Q: What does r2SCAN+U give for pyrochlore Y$_{2}$Mn$_{2}$O$_{7}$ (temperature: 600 K)?
A: The median mean free path of heat carriers is 16 nm, the median velocity of the phonons responsible for heat conduction is 4.1 km s⁻¹ and the median τ of heat-carrying phonons is 2.9 ps.

Task: estimate the HSE06+SOC result for hexagonal YMgGa in P-62m, #189.
Answer: intrinsic carrier density at 300 K 2.3e+20 per cm³, intrinsic carrier density at 600 K 2.6e+20 per cm³ and intrinsic carrier density at 900 K 3.3e+20 per cm³

Task: estimate the HSE06+SOC result for AgPt2S4 in P2/m.
Answer: intrinsic carrier density at 600 K 1.2e+15 per cm³ and intrinsic carrier density at 900 K 1e+17 per cm³

Task: estimate the HSE06+SOC result for hexagonal NaBeAs in P6$_{3}$/mmc, #194.
Answer: intrinsic carrier density at 900 K 1.2e+15 per cm³

Q: What does r2SCAN+rVV10 give for Ge4SeS3 in P-1 (at 600 K)?
A: The median mean free path of heat carriers is 15 nm, the median velocity of the phonons responsible for heat conduction is 2.0 km s⁻¹ and the median τ of heat-carrying phonons is 6.5 ps.

Task: estimate the r2SCAN+U result for iron metagermanate clinopyroxene (temperature: 600 K).
Answer: a-axis phonon thermal conductivity κ$_{ph}$ 3.4 W/mK, lattice thermal conductivity along the b axis 3.2 W/mK and lattice thermal conductivity along the c axis 4.5 W/mK

Task: estimate the r2SCAN+SOC result for holes in orthorhombic SrCaMgP$_{2}$ in Cmc2$_{1}$, #36.
Answer: peak thermoelectric power factor per relaxation time at 300 K for a thermopower magnitude of 100 μV/K or more 4.2 ×10¹⁰ W/(m K² s) and peak thermoelectric power factor per relaxation time at 600 K for a thermopower magnitude of 100 μV/K or more 15 ×10¹⁰ W/(m K² s)

Q: What does HSE give for rhombohedral MgZrO$_{3}$ (magnesium zirconium trioxide) in R-3, #148?
A: The electronic contribution to the dielectric constant is 3.69, the index of refraction is 1.92, the refractive index anisotropy (Δn) is 0.140, the sub-bandgap reflectance is 0.100 and the α$_{el}$ is 6.55 Å³ per formula unit.

Q: What does r²SCAN give for orthorhombic Ba$_{2}$Mg$_{2}$B$_{2}$TeO$_{10}$ in Cmce, #64?
A: The conduction-band Fröhlich electron–phonon coupling constant is 2.89, the binding energy of the electron polaron is 168 meV, the electron polaron effective mass is 1.2 m0, the Fröhlich electron-phonon coupling parameter for holes is 8.53 and the averaged LO-phonon energy E$_{LO}$ is 56 meV.

Q: What does r²SCAN give for monoclinic Li$_{3}$Sc(BO$_{3}$)$_{2}$ in P2$_{1}$/c, #14?
A: The electronic contribution to the dielectric constant is 2.97, the ε$_{ionic}$ is 6.53, the index of refraction is 1.72, the refractive index anisotropy (Δn) is 0.053, the sub-bandgap reflectance is 0.071 and the α$_{el}$ is 10.9 Å³ per formula unit.

Q: What does r2SCAN+U give for AgNiF3 in Cmcm?
A: The Ag phonon band center is 87 1/cm, the Ni phonon band center is 234 1/cm and the F phonon band center is 281 1/cm.

Task: estimate the r²SCAN result for orthorhombic Y$_{2}$HfS$_{5}$ in Pnma, #62 (temperature: 300 K).
Answer: wavenumber below which vibrational modes carry 50% of the heat current 46 1/cm and wavenumber below which vibrational modes carry 90% of the heat current 128 1/cm